Computed values

rev-vdW-DF2 predicts that an ordered monolayer of the carboxylic acid C11H5F17O2 (R-COOH → RCOO* + ½ H2, R = 1H,1H,2H,2H-perfluorodecyl) on bare Cu(100) (3.16 molecules per nm², 1 per cell) (remark: this kind of calculation missed its lab check; such changes were mostly too negative) has a change in work function on coating of 0.60 eV.

rev-vdW-DF2 predicts that an ordered monolayer of the thiol C10H5F17S (R-SH → RS* + H*, R = 1H,1H,2H,2H-perfluorodecyl, H* on a surface anion) on bare wurtzite ZnO(10-10) (2.98 molecules per nm², 1 per cell) (remark: this kind of calculation missed its lab check; such changes were mostly too negative) has a change in work function on coating (the step in the vacuum level, with no band bending) of 0.34 eV.